DFT results

Bi4 Sb2 Se1 Te5 in P3m1 / SevenNet-0+D3(BJ) (machine-learned potential) / B0: 41 GPa